CrMn3 [P-4m2, no. 115]; r²SCAN; net spin moment 0.94 μB per atom
Mg3RhZn [Pmmn, no. 59]; r²SCAN; Rh 4d PDOS per atom integrated over occupied states 9.0; occupied Rh 4d band center relative to the Fermi level -2.26 eV; Zn 3d PDOS per atom integrated over occupied states 10; occupied Zn 3d band center relative to the Fermi level -7.49 eV
Y2Co2Sn [Cmmm, no. 65]; r²SCAN; partial DOS of Y 4d states at EF per eV and Y atom 0.29; partial DOS of Co 3d states at EF per eV and Co atom 0.23; partial DOS of Sn 5s states at EF per eV and Sn atom 0.015; partial DOS of Sn 5p states at EF per eV and Sn atom 0.37
Ta2VIr [Fm-3m, no. 225]; r²SCAN; Ta 5d PDOS per atom integrated over occupied states 4.0; occupied Ta 5d band center relative to the Fermi level -3.01 eV; V 3d PDOS per atom integrated over occupied states 4.1; occupied V 3d band center relative to the Fermi level -1.40 eV; Ir 5d PDOS per atom integrated over occupied states 7.7; occupied Ir 5d band center relative to the Fermi level -4.50 eV
K3Ce2EuO6 [C2/m, no. 12]; r²SCAN+U; partial DOS of Ce 5d states at EF per eV and Ce atom 0.007; partial DOS of Ce 4f states at EF per eV and Ce atom 3.28; partial DOS of Eu 5d states at EF per eV and Eu atom 0.013; partial DOS of Eu 4f states at EF per eV and Eu atom 5.18; partial DOS of O 2p states at EF per eV and O atom 0.051
MoRh2Ir [Ama2]; r²SCAN; mean Bader atomic volume of molybdenum 12.2 Å^3; mean Bader atomic volume of rhodium 14.2 Å^3; mean Bader atomic volume of iridium 16.0 Å^3
Hf2PdGa [Amm2, no. 38]; r²SCAN; mean Bader atomic volume of hafnium 15.6 Å^3; mean Bader atomic volume of palladium 22.4 Å^3; mean Bader atomic volume of gallium 20.1 Å^3
Li6TeS2 [I4/mmm, no. 139]; r²SCAN shifted to the HSE06 gap; photon energy at which the direct absorption coefficient reaches 1 μm⁻¹ 4.29 eV; calculated optical absorption onset relative to Eg 1.15 eV; photon energy at which the direct absorption coefficient reaches 10 μm⁻¹ 5.14 eV; direct optical absorption coefficient α at λ = 589 nm 0.00 per μm; maximum theoretical PV efficiency for a 0.5-micrometer-thick absorber (direct absorption only) 0.4 %
AgReF6 [R-3]; r²SCAN; effective DOS Nv (T = 300 K) 1e+20 cm^-3; spacing between the uppermost valence band and the next one of like spin 0.14 eV; energy offset to the valence-band maximum of the other spin channel 0.96 eV
AgSn2SbSe4 [P2/m]; r²SCAN+rVV10; absorptive part of the interband relative permittivity at 3 eV 17; absorptive part of the interband relative permittivity at 5 eV 4.9
RbThS2F [P21/m]; r²SCAN+rVV10; EFG tensor eigenvalue Vzz for Rb 1.50 ×10²¹ V/m²; asymmetry parameter of the electric field gradient at Rb 0.71; unsigned quadrupole coupling constant (QCC) of Rb 4.83 MHz; highest Rb NQR frequency 2.61 MHz; EFG tensor eigenvalue Vzz for Th 19.4 ×10²¹ V/m²; asymmetry parameter of the electric field gradient at Th 0.34
Y2B4C [Immm, no. 71]; r²SCAN; formation energy from the elements -0.65 eV per atom
SrIrAl6 [P4/mmm, no. 123]; r²SCAN; abs. cross section per particle volume (small sphere in water, 400–700 nm) 19 μm²/μm³; abs. cross section per particle volume (small sphere in water, 700–1350 nm) 6.0 μm²/μm³
Ag4ZnGa2 [Immm]; r²SCAN; Ag 4d PDOS per atom integrated over occupied states 9.8; occupied Ag 4d band center relative to the Fermi level -5.18 eV; Zn 3d PDOS per atom integrated over occupied states 10; occupied Zn 3d band center relative to the Fermi level -7.69 eV; Ga 4s PDOS per atom integrated over occupied states 1.3; occupied Ga 4s band center relative to the Fermi level -5.86 eV
CrSnO2 [R-3m]; r²SCAN+U; reflectance (λ = 450 nm) 50 %; reflectance (λ = 550 nm) 64 %; reflectance (λ = 633 nm) 68 %; reflectance (λ = 650 nm) 68 %
TiMoN [P4/nmm, no. 129]; HSE; calculated band gap 0.00 eV